## V5MoMn4 (P4/mmm)
DFT-HSE06 results
computed band gap: 0.00 eV

## Zr3Zn2O (P4_132)
MACE-MPA-0 (machine-learned potential) results
shear modulus (Hill average): 60.72 GPa
Young's modulus (Hill average): 157.0 GPa
elastic constant C11: 202.8 GPa
elastic constant C12: 87.70 GPa
elastic constant C44: 62.93 GPa
Poisson's ratio (Hill average): 0.292

## VSn2PtS7Te (Cm)
DFT-r2SCAN results
volume: 23.1 Å³ per atom

## Mg7Pd2Ag (P3m1), (11-20) surface, 9.2 Å film
DFT-HSE06 results
work function: 3.53 eV

## RhSbSe4 (C2/m), free-standing 2D crystal, number of layers: 4
HSE06+D3 results
cleavage energy: 0.28 J/m²

## Sc4N2Se3 (C2/m), (010) surface, 5.5 Å film
DFT-HSE06 results
surface energy: 1.19 J/m²

## Hf4SbAs2P (P-6m2), (11-20) surface, 9.4 Å film
DFT-r2SCAN results
surface energy: 1.50 J/m²

## Au3Ag3Al2 (P-62m)
DFT-PBEsol results
remark: without LO-TO splitting
highest zone-center phonon: 283 cm⁻¹

## Pd3Te2 (R32), neutral Pd-on-Te antisite, Pd-rich limit, 35-atom supercell
PET-MAD-S 1.6 (machine-learned potential) results
formation energy: 1.59 eV

## Ca12Sn2SiGeO4 (Pmm2)
DFT-HSE06 results
volume: 21.8 Å³ per atom

## WIrCo2 (Ama2), Ru substituting for Co (next to 6 Co, 2 Ir and 4 W), 1 in 16
DFT-PBEsol results
lattice constant a: 4.193 Å
lattice constant b: 9.124 Å
lattice constant c: 5.218 Å
mean distance from the doped site to its 12 nearest neighbours: 2.619 Å
change in volume per atom: 0.804 %

## Rh2Cd5 (Pbam), neutral vacancy on the Rh sublattice, Rh-rich limit, 28-atom supercell
DFT-HSE06 results
remark: doubtful: it includes the strain energy of another functional's geometry
formation energy: 1.18 eV

## Sr2IrPt3Ge4 (P-4m2), neutral native Ge interstitial, 30-atom supercell, elemental reference states
DFT-PBEsol results
formation energy: 2.64 eV

## Al5N3O3 (Pmm2), F substituting for O (2-fold site), 1 in 12
DFT-r2SCAN results
lattice constant a: 3.066 Å
lattice constant b: 9.308 Å
lattice constant c: 4.372 Å
mean distance from the doped site to its 2 nearest neighbours: 1.776 Å
change in volume per atom: 0.573 %

## purple plague (AuAl2), (311) slab, d_slab = 5.4 Å
DFT-HSE06 results
work function: 4.46 eV

## BaPtCu (P-6m2), neutral Pt-on-Cu antisite, 24-atom cell, from the pure elements
DFT-HSE06 results
remark: doubtful: it includes the strain energy of another functional's geometry
formation energy: -0.69 eV

## Pd2CoCuO4 (P2/m)
AM05 results
computed band gap: 0.00 eV

## VH4O2I2 (C2/m)
DFT-PBEsol results
volume: 18.0 Å³ per atom

## Sc4HfAl2 (R-3m), (0001) surface, 14.5 Å film
DFT-r2SCAN results
work function: 2.90 eV

## W2Al5(100) slab (P4/mbm), d_slab = 18.2 Å
r2SCAN+D3(BJ)-ATM results
surface energy: 2.44 J/m²

## TaNb2Ru5(100) slab (Pbam), d_slab = 8.1 Å
HISS results
work function: 4.07 eV

## CsRb2LaF6(010) slab (C2/m), d_slab = 7.0 Å
DFT-HSE06 results
surface energy: 0.17 J/m²

## Y2CoAl (P4/mmm), Zn substituting for Al, 1 in 8
DFT-PBEsol results
density of states within about 0.4 eV of the Fermi level: 0.629 states/eV per atom
spin polarisation near the Fermi level: -0.37 %
largest spin moment on one atom: 0.868 μB

## GaB2As2Sb (Imm2)
PET-MAD-S 1.6 (machine-learned potential) results
volume: 17.6 Å³ per atom

## Cd3Hg2ZnSbSe5 (P1), near configuration
r2SCAN+D3(BJ) results
remark: doubtful: it includes the strain energy of another functional's geometry
interaction energy of the pair (negative for attraction): -0.769 eV

## TaWMo2(110) slab (P4/mmm), d_slab = 6.7 Å
DFT-HSE06 results
work function: 4.78 eV

## Tl2RuCl2Br4(110) slab (C2/m), d_slab = 11.3 Å
DFT-HSE06 results
ionization energy: 6.77 eV

## Mn2ZnC, (11-20) film, about 8 Å thick (on the ordered crystal's own axes)
DFT-HSE06 results
remark: doubtful
work function: 4.06 eV

## AuBi2F12 (P-1), free-standing 2D crystal, 1 ML
r2SCAN+D3(BJ) results
formation energy: -1.71 eV per atom

## orthorhombic NiGe (Pnma), (010) surface, 3.4 Å film
DFT (LDA) results
remark: doubtful: it includes the strain energy of another functional's geometry
surface energy: 1.62 J/m²

## Hf2PdCu2(100) slab (P4/mbm), d_slab = 6.8 Å
DFT-PBEsol results
surface energy: 2.06 J/m²

## Y5Bi4Se(100) slab (I4/m), d_slab = 19.4 Å
DFT-HSE06 results
remark: doubtful
density of states within about 0.2 eV of the Fermi level: 0.270 states/eV per atom